Computed values

Within PBEsol, FePdPt<sub>2</sub> (space group No. 123) (+1.5% [110] uniaxial strain) is found to have a lowest zone-centre optic mode frequency (negative when imaginary) of 107.2 cm-1.
Within PET-OMat-S (machine-learned potential), NiCuTe (space group No. 216) ((001) in-plane biaxial strain of -3%) (remark: without LO-TO splitting) is found to have a maximum zone-center phonon frequency (no LO-TO splitting) of 220 cm-1.
Within r2SCAN, NiBiSe (space group No. 31) is found to have a cell volume per atom of 20.7 Å³/atom.
Within r2SCAN, ZnIr<sub>2</sub>Sn<sub>2</sub> (space group No. 164) is found to have a cell volume per atom of 18.1 Å³/atom.
TiRh<sub>2</sub>Al<sub>3</sub> (space group No. 123) was studied in HSEsol, where its calculated bandgap energy equals 0.00 eV.
Within HSE06, Na<sub>2</sub>CuPS<sub>4</sub> (space group No. 82) (remark: doubtful) is found to have a m<sub>e</sub>* of 0.32 m_0.
Within LDA, InGa<sub>6</sub>Sb<sub>7</sub> (space group No. 119) (remark: doubtful: it includes the strain energy of another functional's geometry) is found to have an E<sub>f</sub> of -0.09 eV per atom.
Ag<sub>2</sub>SiSe<sub>3</sub> (space group No. 14) was studied in PBEsol (remark: doubtful), where its mean high-frequency relative permittivity equals 9.131 and its static refractive index n(0) averaged over directions equals 3.022.